Calculated properties

## CaCu4P2 [P4_2/mnm], crystal structure from r2SCAN
HSE06 results
G/A (ballistic) across (001): 0.253 ×10¹⁵ S/m²
G/A (ballistic) across (100): 0.159 ×10¹⁵ S/m²
G/A (ballistic) across (110): 0.159 ×10¹⁵ S/m²
G/A (ballistic) across (101): 0.250 ×10¹⁵ S/m²
G/A (ballistic) across (111): 0.239 ×10¹⁵ S/m²

## A15 Mo3Al [Pm-3n]
LAK results
remark: not checked against measurements
G/A (ballistic) across (001): 0.581 ×10¹⁵ S/m²
G/A (ballistic) across (110): 0.507 ×10¹⁵ S/m²
G/A (ballistic) across (111): 0.519 ×10¹⁵ S/m²
ballistic conductance per area, mean over all planes: 0.536 ×10¹⁵ S/m²

## TiIrSi [Pnma], r2SCAN-relaxed structure, b < a < c
HSE06 results
G/A (ballistic) across (001): 0.435 ×10¹⁵ S/m²
G/A (ballistic) across (100): 0.337 ×10¹⁵ S/m²
G/A (ballistic) across (010): 0.452 ×10¹⁵ S/m²
G/A (ballistic) across (110): 0.404 ×10¹⁵ S/m²
G/A (ballistic) across (101): 0.408 ×10¹⁵ S/m²
G/A (ballistic) across (011): 0.444 ×10¹⁵ S/m²

## CsCl-type LiHg [Pm-3m], r2SCAN structure
r2SCAN results
G/A (ballistic) across (001): 0.771 ×10¹⁵ S/m²
G/A (ballistic) across (110): 0.820 ×10¹⁵ S/m²
G/A (ballistic) across (111): 0.868 ×10¹⁵ S/m²